| formula | symmetry | case | method | remark | E_form [eV atom⁻¹] | measured |
|---|---|---|---|---|---|---|
| CaC2-type lanthanum carbide | - | - | DFT-r2SCAN | - | -0.40 | formation enthalpy -17 kcal/mol (298 K) |
| Ga6TeSe5 | Cm | ultrathin sheet, 1 layer | PBE+D3(BJ) | - | -0.45 | - |
| PbSn4Se5 | I4/mmm | - | DFT-r2SCAN | - | -0.46 | - |
| PbAs2O6 | P-31m | - | DFT (LDA) | doubtful: it includes the strain energy of another functional's geometry | -1.52 | - |
| SiAs2O7 | P21/c | - | DFT-PBEsol | - | -1.58 | - |
| Ga5P2As3 | Imm2 | - | DFT-PBEsol | - | -0.34 | - |
| TiFe2Ni3O8 | C2/m | - | DFT-PBEsol | doubtful | -1.44 | - |
| AgAlCl4 | C2/m | - | rev-vdW-DF2 | doubtful: it includes the strain energy of another functional's geometry | -1.27 | - |
| TaSbO4F2 | I-42m | - | DFT (LDA) | doubtful: it includes the strain energy of another functional's geometry | -2.48 | - |
| Fe2Co3Al | P4/mmm | - | DFT-PBE | - | -0.24 | - |
| In4Ga2Al3Sb3As6 | Cm | - | PBE+D3(BJ) | doubtful: it includes the strain energy of another functional's geometry | -0.17 | - |
| In3P2Sb | C2221 | - | PBE+D3(BJ) | - | -0.12 | - |
| monoclinic CoGe | C2/m | - | DFT-PBEsol | - | -0.29 | - |
| InAlGa2O6 | R3 | - | PW91 | - | -2.10 | - |
| MnCuCdAl | P4mm | - | DFT-PBEsol | - | -0.03 | - |
| MnPdGe | P-62m | - | DFT (LDA) | - | -0.18 | - |
| Pd2As3P | P1 | - | WC | doubtful: it includes the strain energy of another functional's geometry | -0.31 | - |
| ZrGeSi4N8 | Pm | - | PET-MAD-S 1.6+D3(BJ) (machine-learned potential) | - | -1.12 | - |
| Hg4Mg3Zn3S4Te6 | Pm | - | WC | doubtful: it includes the strain energy of another functional's geometry | -0.43 | - |
| Ir4NiPd3Ge3Si5 | Pm | - | DFT-PBE | doubtful: it includes the strain energy of another functional's geometry | -0.52 | - |
| La4Ag8MgIn3 | Pm-3m | - | PET-MAD-S 1.6 (machine-learned potential) | - | -0.36 | - |
| In5GaTe2Se4 | Cm | - | PBE+D3(BJ) | - | -0.39 | - |
| low cristobalite (silicon(IV) oxide) | - | - | DFT-PBEsol | - | -2.85 | formation enthalpy -216.9 kcal/mol (α-cristobalite, 298 K) |
| AlIn3Ga2Te4S4 | Pm | - | PET-OMat-S (machine-learned potential) | - | -0.37 | - |
| TiPtSi2 | Pmn21 | - | MACE-MPA-0 (machine-learned potential) | - | -0.57 | - |
| Al5InP5As | R3 | - | PET-OMAD-S (machine-learned potential) | - | -0.48 | - |
| Y5Ir3 | P4/ncc | - | DFT-PBE | - | -0.79 | - |
| MgO2 | R-3m | - | MACE-MPA-0 (machine-learned potential) | - | -1.80 | MgO2 (Pa-3): formation enthalpy -148.9 kcal/mol (298 K) |
| TaMoS4 | Pm | ultrathin sheet, 1 layer | PBE+D3(BJ) | - | -0.97 | - |
| InAl3Sb4 | Pmm2 | - | MACE-MPA-0 (machine-learned potential) | - | -0.15 | - |
| InGaAl2P4 | Cm | - | PET-MAD-S 1.6 (machine-learned potential) | - | -0.58 | - |
| CaMg2S3O12 | P63/m | - | SevenNet-l3i5 (machine-learned potential) | - | -2.04 | - |